formula	space group	theory	elastic constant C44 [GPa]	elastic constant C55 [GPa]	elastic constant C66 [GPa]
orthorhombic InMnBa2Se5	Cmc2_1	r2SCAN+rVV10	7.1	24.9	21.7